DFT results

tetragonal MnFeCo2Ni4 (P-4m2), on the lattice of MnFeNi4Pt2; PBE; DOS within ~0.2 eV of E_F 0.961 states/eV per atom; spin polarisation of the electronic states near the Fermi level -56.43 %; largest on-site spin moment 3.366 Bohr magnetons
Sc2TlP3 (P-6m2), at 5 GPa; PBEsol (remark: doubtful); DOS within ~0.2 eV of E_F 0.267 states/eV per atom
hexagonal Ti2Sn (P63/mmc), -0.5% biaxial strain in the (0001) plane; TPSS (remark: doubtful); DOS within ~0.2 eV of E_F 0.565 states/eV per atom
orthorhombic ZrNiSi2 (Pmn21), +1.6% biaxial strain in the (001) plane; PBEsol; DOS within ~0.2 eV of E_F 0.286 states/eV per atom
AuSe3 (P4/mmm); r2SCAN+D3(BJ); DOS within ~0.2 eV of E_F 0.418 states/eV per atom; average v_F 11.66 10⁵ m/s
rhombohedral AlGaSe2Te (R3m), on the lattice of ScGaSe2Te; r2SCAN+rVV10; DOS within ~0.2 eV of E_F 0.233 states/eV per atom
α′-Ag3In (Pm-3m); AM05 (remark: doubtful); DOS within ~0.2 eV of E_F 0.297 states/eV per atom
tetragonal Cu2PbNP (P4/mmm), at 6 GPa; LDA+SOC; DOS within ~0.2 eV of E_F 0.570 states/eV per atom
rhombohedral GaAlNAs (R3m); LDA; DOS within ~0.2 eV of E_F 0.134 states/eV per atom
tetragonal MoCrAl (I4mm); PBEsol; DOS within ~0.2 eV of E_F 0.891 states/eV per atom; average v_F 2.762 10⁵ m/s
cubic FeNi (Pm-3m), on the lattice of FePd; AM05; DOS within ~0.2 eV of E_F 1.889 states/eV per atom; average v_F 2.349 10⁵ m/s; spin polarisation of the electronic states near the Fermi level -81.26 %; largest on-site spin moment 2.978 Bohr magnetons; vs measured: unstrained Fe0.5Ni0.5 (alloy, Fm-3m): ordered moment = 2.54 μB (single crystal, for Fe, 300 K, disordered, neutron scattering)
WGeSi (Cmmm), +1.2% biaxial strain in the (001) plane; PBE; DOS within ~0.2 eV of E_F 0.219 states/eV per atom; E_strain 6.073 meV atom⁻¹; avg. in-plane stress (+ = tension) 5.461 GPa
Ge2SbGaTe5 (P3m1), +1.2% biaxial strain in the (0001) plane; LDA (remark: doubtful: the k-mesh, or the interpolation on it, may be too coarse); DOS within ~0.2 eV of E_F 0.266 states/eV per atom
rhombohedral Zr2Ti2CN3 (R3m); PBEsol; DOS within ~0.2 eV of E_F 0.341 states/eV per atom
rhombohedral TiMoN2 (R-3m); r2SCAN+rVV10; DOS within ~0.2 eV of E_F 0.510 states/eV per atom; average v_F 5.537 10⁵ m/s
orthorhombic CoNiGeSi (Pmn21), -2.25% uniaxial strain along [100], other dimensions held; rev-vdW-DF2; DOS within ~0.2 eV of E_F 0.370 states/eV per atom